non-polar orthorhombic (Pbcn) HfO2 with Sc on 6.25% of the cation sites and compensating vacancies on 1.56% of the O sites, clamped to the polar phase's (001) plane at 0% biaxial strain, in its own lowest orientation, one quasi-random Hf30Sc2O63 cell; HSE06 on r2SCAN+rVV10 geometries (remark: not checked against measurements); relative energy with respect to the ferroelectric Pca2_1 film: 27.0 meV per formula unit
Ag in fcc Rh (at the Σ3 (111)[11̄0] coherent twin STGB), substituting for Rh, 5.33 solute atoms per nm²; r2SCAN + Landauer transport (remark: this method missed its lab check on pure metals' clean boundaries; may not be converged); increase in resistance-area product over the clean boundary: 0.238 fΩ m²; Sharvin-corrected specific resistance: 0.312 fΩ m²; mean reflection coefficient for electrons: 40.8 %; Landauer conductance per unit cross-sectional area: 1.310 ×10¹⁵ S/m²
amorphous indium-gallium oxide (2:1 In:Ga), H atom (neighbours Ga at 1.75 Å (which has 5 O), Ga at 1.79 Å (3 O); nearest O at 2.43 and 2.50 Å) at an O vacancy holding one H (charge -1; as H on metal; the missing O was bonded to 2 In and 1 Ga; nearest metals Ga at 1.5 Å, In at 2.0 Å, In at 2.6 Å, In at 3.2 Å and Ga at 3.2 Å); HSE06 on r2SCAN geometries (remark: such values missed their lab check, which had only other elements; a learned potential made the glass; it may ionize in a larger cell; metals trap two of the electrons, and in HSE06 such forms are almost never as stable as charge +1); ²H quadrupole coupling constant C_Q: 0.068 MHz; EFG asymmetry parameter η: 0.18
rutile SnO₂ (space group P4₂/mnm), Fe_{Sn} center, charge -1, 5 unpaired electrons; r²SCAN; distance of the iron atom from its nominal lattice position: 0.00 angstrom
V₂N (space group P3̄1m), diffusion of interstitial Pt; r²SCAN; QTAIM (Bader) net atomic charge of Pt at the saddle point: -1.09 e; magnetic moment of Pt at the transition state: 0 μ_B; relaxation volume ΔV_rel at the transition state: 17.5 Å³; closest Pt-V contact in the saddle-point configuration: 2.21 angstrom; closest Pt-N contact in the saddle-point configuration: 2.55 angstrom
Re adatom on Mo(110); r2SCAN+rVV10; distance to the closest Mo atom at the energetically most favorable site: 2.37 angstrom; perpendicular height over the clean surface's highest atom, in the most favorable site: 1.77 angstrom; Bader charge at the most stable site: -0.56 e; abs(μ_spin) on the adatom (Hirshfeld, lowest site): 0.00 μ_B
ordered Ga₀.₁₂₅Al₀.₈₇₅N (space group Cm), Pdᵢ center, an ordered alloy; r²SCAN; nearest-neighbour Pd–N distance, charge state +4: 2.08 angstrom; nearest-neighbour Pd–N distance, charge state +3: 2.14 angstrom; nearest-neighbour Pd–N distance, charge state +2: 2.10 angstrom; nearest-neighbour Pd–N distance, charge state +1: 2.03 angstrom; nearest-neighbour Pd–N distance, charge state 0: 2.03 angstrom; nearest-neighbour Pd–N distance, charge state -1: 2.01 angstrom
gas-phase reaction CpRu(CO)2(C2H5) + CH₃SH → Ru(C₂H₅)(CH₃S)(CO)₂ + C5H6; transition-state theory with Eckart tunneling on ωB97M-V//ωB97X-D3(BJ) (remark: this method missed its lab check on rates; part of the path wasn't followed, so the barrier may be higher); common logarithm of the high-pressure limiting rate coefficient in cm³ molecule⁻¹ s⁻¹ at 100 °C: -32.9; common logarithm of the high-pressure limiting rate coefficient in cm³ molecule⁻¹ s⁻¹ at 200 °C: -29.1; common logarithm of the high-pressure limiting rate coefficient in cm³ molecule⁻¹ s⁻¹ at 300 °C: -26.6; common logarithm of the high-pressure limiting rate coefficient in cm³ molecule⁻¹ s⁻¹ at 400 °C: -24.9
SiI3OC(CH3)(CHC(CH3)(O)) adsorbed on Ni/Si-terminated NiSi(010) (axes b < a < c); detailed balance with unit sticking on optB88-vdW//rev-vdW-DF2 (remark: the same calculation in rev-vdW-DF2 missed its lab check on binding energies; a lower, chelated state may have been missed); lg(k_des/s⁻¹) at T = 200 °C: -9.6; lg(k_des/s⁻¹) at T = 300 °C: -4.3; lg(k_des/s⁻¹) at T = 400 °C: -0.6
bare TiSi₂ (001) substrate (C54 phase), Si atom (bonded to H and 3 N) of intact adsorbed SiH(NMe2)3, coverage 0.64 per nm²; r2SCAN ΔSCF on r2SCAN+rVV10 geometries (remark: its lab check passed, but had no case like this; the thin slab distorts; the surface is metastable, as it has a lower form); Si 2p3/2 XPS shift due to initial-state effects, measured from the substrate's own peak: 1.30 eV
gas-phase dissociation TeMePh → TeMe + Ph; ωB97M-V//ωB97X-D3(BJ) (remark: not checked against measurements); bond dissociation energy at 0 K: 2.64 eV
O on N's site with added H near the interface of Si3N4 on the polar faces of GaN, 6.0 Å into the GaN from interface 2, the N face, (000-1), of GaN against Si3N4; TASK (remark: one site in one model; the same calculation in HSE06 missed its lab check); (+2/0) charge transition level above the VBM of GaN: 2.13 eV
rutile TiO₂, Mn_{Ti} center, charge +1, spin 2, about C1 symmetry, nucleus: Ti with 6 O at 1.91 to 2.07 Å, 2.92 Å from the atom with the most spin, mean of 2 alike; HSE06 (remark: a lower, rearranged state exists); net unpaired spin inside the atomic Voronoi polyhedron: 0.001 electrons; s-orbital spin population in the atom's PAW sphere: 0.002 electrons; site-projected net spin of p character (PAW sphere): 0.001 electrons
amorphous In-Zn oxide (In:Zn = 5:1), O atom (bonded to 3 In and 1 Zn at 1.95 to 2.19 Å), defect-free, quenched sample 5; r2SCAN with semicore states (remark: such values missed their lab check; a learned potential made the glass); ¹⁷O NMR quadrupolar coupling parameter C_Q: -0.84 MHz
AlH(CH₃)₂ + CH₃CH(CH₃)OH → Al(CH₃CH(CH₃)O)(CH₃)₂ + H₂ (protonolysis, gas phase); r2SCAN-D4//ωB97X-D3(BJ) (remark: the same calculation in ωB97M-V missed its lab check on activation energies); Δ‡H at 298 K (singlet PES, referenced to separated reactants): -57.7 kJ/mol
AgCl(100), reaction Ag(CO)* + Cl* → Ag vacancy + AgCl(CO)(g) at a top Ag atom (originally bonded to 4 Cl), 1.81 nm² cell; HSE06-D3(BJ)//r2SCAN+rVV10 (remark: not checked against measurements; the whole slab distorted, so it may not be the real surface); etch product desorption energy: 2.12 eV